DFT results

Formula & Space group & System & Theory & Remark & Result \\
\hline
gas-phase reaction TiBr3 → TiBr2 + Br & - & - & rev-vdW-DF2//PBE0-D3(BJ) & not checked against measurements & enthalpy of reaction at 298 K 398.8 kJ/mol \\
180° wall with an (100) wall plane in the polar o-phase (Pca2_1) of HfO$_{2}$ & - & with the tetragonal pattern kept and the polar layers in register & LDA on r2SCAN+rVV10 geometries & not checked against measurements & domain wall formation energy per unit area 266.3 mJ/m²; E$_{m}$ of the whole wall for one step, with O retained in its cation tetrahedron 118.6 mJ/m² \\
AlMe2(OiPr) adsorbed on bare Co(0001) & - & coverage 0.68 per nm², intact & r2SCAN+rVV10 & at best metastable, as a reacted form is lower in r2SCAN+rVV10 & shortest interfacial Al-Co bond, adsorbate Al to substrate Co 2.66 Å; shortest interfacial O-Co bond, adsorbate O to substrate Co 1.95 Å; largest change in Al-O bond length on adsorption 0.111 Å; largest change in Al-C bond length on adsorption 0.035 Å; largest change in C-O bond length on adsorption 0.020 Å \\
gas-phase dissociative ionization e⁻ + PH(NHMe)2 → PH(NHMe)⁺ + NHMe + 2 e⁻ & - & - & ωB97M-V//ωB97X-D3(BJ) & not checked against measurements & thermodynamic threshold energy at 0 K 10.06 eV \\
orthorhombic TiSi$_{2}$ & Cmcm, No. 63 & suspended 0.55 nm diameter [001]-oriented nanowire, modeled as a periodic Ti$_{2}$Si$_{4}$ cell of 6 atoms & RPBE on rescaled r2SCAN geometries & this method missed its lab check on elements' work functions & work function 4.43 eV \\
cubic NiAl & Pm$\bar{3}$m, No. 221 & $\mathrm{Ni_{Al}}$ defect & RPBE + dilute-defect thermodynamics & not checked against measurements & Arrhenius formation energy at 300 °C at exact stoichiometry 0.61 eV; apparent defect formation energy at 300 °C, 0.2 at.% excess Al 1.84 eV; apparent defect formation energy at 300 °C, 0.2 at.% excess Ni 0.00 eV \\
4H-SiC & - & $\mathrm{Au_{Si}}$ defect, at a hexagonal (h) Si lattice site, total spin moment 3 μB in the 0 charge state and 2 μB in the -1 charge state & HISS & such values missed their lab check & emission linewidth at 0 K for electron capture by the 0 charge state 0.31 eV; emission FWHM at 0 K for hole capture in charge state -1 0.32 eV \\
non-crystalline Si$_{3}$N$_{4}$ with 4.3 surface NH$_{2}$ and 4.3 surface NH per square nanometer & - & reaction N-H* + SiH3Me → N-SiH2Me* + H2 (SiH3Me = methylsilane), 1.16 nm² supercell, gas pressure 10 Pa & transition-state theory on r2SCAN+rVV10 & this method missed its lab check on sticking probabilities; its edge-sharing tetrahedra may be unusually reactive; one patch of a glass that a learned potential made; the slab has a lower form & Arrhenius activation energy for reaction from the adsorbed state (250 °C) 1.29 eV; log10 of the first-order pre-exponential factor for reaction of the adsorbed species in s⁻¹ at 250 °C 10.6; log10 of the forward rate constant from the adsorbed state (s⁻¹) at 250 °C -1.9; log10 of the rate constant of the reverse reaction in s⁻¹ at 250 °C -8.4; lg of the reactive collision probability at the surface at 250 °C -14.8 \\
zinc-blende AlAs & F-43m & Nb on Al's site & HSE06 & - & emission linewidth at 300 K for electron capture by the +1 charge state 0.23 eV \\
Bi_3/h-BN monolayer & - & lowest-energy isomer identified, without surface reaction & PBEsol & the same calculation in r2SCAN+rVV10 missed its lab check & E$_{b}$ = [n E$_{adatom}$/slab − E$_{cluster}$/slab − (n − 1) E$_{slab}$]/n 1.85 eV; ΔE for detaching one adatom to infinite separation on the surface 2.47 eV; cohesive energy per atom of the adsorbed cluster, including its bonding to the surface, vs. free atoms (positive = bound) 1.89 eV \\
(2×2) phase of fcc-site O on Ir(111) at 1/4 ML coverage & - & F atom (bonded to Ir of the surface; one of 2 alike) of reacted F2 (split into 2 × F (on Ir)), adsorbed at a surface density of 0.98 × 10¹⁴ per cm² & r2SCAN ΔSCF on r2SCAN+rVV10 geometries & not checked against measurements; other products may be lower & F 1s core-electron binding energy shift (ΔCEBE) from F-bound F in F$_{2}$ vapor, vacuum-referenced by adding the adsorbate-free surface's work function -9.26 eV; ΔBE_initial(F 1s) vs F bonded to F in gas-phase F$_{2}$ (adsorbate-free surface WF added) -4.10 eV; final-state contribution to the F 1s core-level shift relative to F bonded to F in gas-phase F$_{2}$ after adding the work function of the adsorbate-free surface -5.16 eV \\
the reaction cyclo[CH2CH2CH2CH2CH2]* → cyclo[CH2CH2CH2CH2CH]* + H* on Ru(10-15) & - & - & r2SCAN+rVV10//rev-vdW-DF2 & not checked against measurements & reaction energy with each species adsorbed separately -0.64 eV \\
an extra Ni atom in amorphous Al2O3 & - & charge +3, Fermi level at mid-gap, mean over cells' lowest sites & r2SCAN & not checked against measurements; a learned potential made the glass; charge or spin leaves the guest in some cells; an electronic state is unsure; the glass settled further in some cells & E$_{sol}$ (ref. bulk Ni) 4.36 eV; E$_{sol}$ vs. isolated Ni atom -0.23 eV \\
Si-terminated bare CoSi$_{2}$(111) surface (outermost trilayer Si-Co-Si) & - & Co atom (in C4CoO4; bonded to 4 C, and to Si of the surface; Co-C 1.75 to 2.02 Å, Co-surface Si 2.28 Å) of reacted Co2(CO)8 (split into 2 × C4CoO4 (on Co and Si)), adsorbed at a surface density of 0.91 × 10¹⁴ per cm² & r2SCAN ΔSCF on r2SCAN+rVV10 geometries & its lab check passed, but had no case like this; other products may be lower; less sure for a transition metal in a compound & Co 2p3/2 relative binding energy (substrate line set to zero) 1.13 eV; initial-state contribution to the Co 2p3/2 core-level shift relative to the substrate peak 1.05 eV; ΔBE_final(Co 2p3/2) vs. substrate peak 0.08 eV \\
gas-phase reaction Pt(iPr-amd)2 + H2O → Pt(OH)(iPr-amd) + HiPr-amd & - & iPr-amd: N,N'-diisopropylacetamidinato & transition-state theory on PBE0-D3(BJ) & not checked against measurements; the saddle lies below the separated products; the barrier from the reactants' complex may be much higher & log10(k$_{obs}$/s⁻¹) under pseudo-first-order conditions, 100 Pa co-reactant, 200 °C -6.0; log10(k$_{obs}$/s⁻¹) under pseudo-first-order conditions, 100 Pa co-reactant, 300 °C -4.6; log10(k$_{obs}$/s⁻¹) under pseudo-first-order conditions, 100 Pa co-reactant, 400 °C -3.7 \\
scandium adatom on the aluminum/scandium-terminated (211) face of L1_2-ordered Al$_{3}$Sc & - & bulk-truncated surface, most stable termination & PBEsol & not checked against measurements & effective formation energy for the stoichiometric composition of the bulk at 300 °C, relative to that bulk 1.36 eV \\
layered hexagonal (held flat) AlN with Mg on 25% of the cation sites and Zr on 25% of the cation sites & - & stress-free, one quasi-random Al24Mg12Zr12N48 cell & HSE06 on r2SCAN+rVV10 geometries & not checked against measurements & valence band offset relative to the wurtzite phase (anion-aligned) 0.32 eV; ΔCBM vs. wurtzite, anion alignment -0.54 eV \\
bare W(110) slab & - & inhibitor layer of chlorotrimethylsilane (bound by SiMe3Cl → SiC3H9* + Cl*), lateral cell area: 1.48 nm² & r2SCAN+rVV10 & this method missed its lab check on layers' densities and losses; its electronic state is in doubt & saturation packing density, limited by available sites or by a loss of over 0.6 eV in energy gain relative to the first molecule 2.0 molecules per nm² \\
B4 ZnO & - & $\mathrm{Pt_{Zn}}$ defect, charge +2, spin 1, about C3v symmetry, nucleus: Zn with 4 O at 1.94 to 2.02 Å, 3.36 Å from the atom with the most spin, mean of 6 alike & DD-PBE0 on HSE06 geometries & the ground state is unsure; the isotropic part lacks core polarization & ⁶⁷Zn Fermi contact parameter a -1.13 MHz; Zn-67 anisotropic HFCC A$_{dip}$ (A∥ = A$_{iso}$ + 2A_dip) 0.64 MHz \\
gaseous WO2(OH)2 & - & - & PBE0-D3(BJ) & - & molecular dipole 3.03 D; highest occupied molecular orbital (HOMO) energy -8.99 eV; theoretical H-L gap 7.45 eV; ZPVE 87.0 kJ/mol; S° at T = 298 K 343 J/(mol K); harmonic IR peak position of the most intense band 3913 cm^-1 \\
borophosphosilicate glass (BPSG) with 3 B and 2 P atoms per 14 Si atoms (Si$_{28}$B$_{6}$P$_{4}$O$_{75}$ cell) & - & reaction B-O + HF → B-F + H-O of one molecule with one B-O bond, prior to reaction, with the molecule alongside one representative 1.35 Å bond between the attacked B, bound to 3 O, and the leaving O, bridging 1 B and 1 Si at 142° & r2SCAN+rVV10 & the glass is a bond-switching model & net Bader charge of the boron atom under attack 2.43 e; partial charge (Bader) on the leaving O -1.62 e; QTAIM charge of the molecule's F atom -0.78 e; Bader charge on the transferred H atom 0.75 e \\
bare (010) surface of NiSi (space group Pnma, b < a and b < c) & - & surface Si atom (bonded to 4 Ni and Si, and to Zn of the adsorbate; 0.2 Å above the adsorbate-free surface's top heavy atom; one of 2 alike) beside reacted ZnMe2 (split into CH3Zn (on Ni and Si) and CH3 (on Si)), adsorbed at a surface density of 0.89 × 10¹⁴ per cm² & r2SCAN on r2SCAN+rVV10 geometries & the thin slab distorts; the surface is metastable, as it has a lower form; other products may be lower & ground-state QTAIM charge of Si 0.12 e; q$_{Bader}$(Si) with the core hole (hole charge included) -0.60 e; spread of initial-state Si 2p3/2 binding-energy shifts over like sites (maximum minus minimum) 0.06 eV \\
gaseous Sn(O2CH) & - & name: (formato)tin & ωB97M-V//ωB97X-D3(BJ) & spin-contaminated & anion energy change on relaxation from the neutral geometry (with rearrangement) -0.43 eV \\
a-InGaZnO$_{4}$ (cooling rate 270 K/ps) & - & H atom (of a hydroxyl; nearest O at 0.966 and 2.48 Å; its O has Ga at 2.05 Å (which has 5 O), Ga at 2.10 Å (5 O), Zn at 2.18 Å (4 O)) at interstitial H (charge -1; as a hydroxyl; nearest metals Ga at 2.5 Å, Ga at 2.6 Å, Zn at 2.6 Å, Ga at 2.8 Å and Zn at 2.9 Å) & r2SCAN & such values missed their lab check, which had only other elements; a learned potential made the glass; it may ionize in a larger cell; metals trap two of the electrons, and in HSE06 such forms are almost never as stable as charge +1 & ²H C_Q 0.300 MHz; η (EFG) 0.04 \\